Computed values

Task: estimate the HSE06 on r²SCAN geometries result for an O atom (bonded to 1 In and 3 Zn; 2.90 Å from the defect) at interstitial H (charge -1; as H on metal; nearest metals In at 2.0 Å, In at 2.0 Å, Zn at 2.4 Å, Zn at 2.9 Å and In at 3.1 Å) in reduced-density amorphous InGaZnO4 (ρ = 5.53 g cm⁻³) (remark: such values missed their lab check; a learned potential made the glass; usually not the lowest form at this charge).
Answer: quadrupole coupling C_Q of ¹⁷O 2.78 MHz